Computed values

stepped Cl-covered Si(001)-(2×1) with SB steps of the rebonded type, reaction SiH2(g) + Cl* → SiH2Cl* (insertion in a surface bond) at a surface Si atom that is rebonded to a step, 4.73 nm² cell; HSE06-D3(BJ)//r2SCAN+rVV10 (remark: not checked against measurements; a higher saddle may lie on the way); forward reaction barrier from the adsorbed state: 1.29 eV
bare α-quartz SiO2(0001), closed by siloxane bridges, reaction HfCl4 → HfCl3* + Cl* (dissociative adsorption), 1.44 nm² cell; rev-vdW-DF2//r2SCAN+rVV10 (remark: r2SCAN+rVV10 missed its lab check on barriers; a lower path may exist; may be largely strain; the saddle may be that of another motion); forward reaction barrier from the adsorbed state: 3.93 eV; transition-state energy relative to the separated reactants: 3.60 eV; reverse activation energy: 0.57 eV; energetic span δE, max(Ej − Ei) with state j after state i: 3.93 eV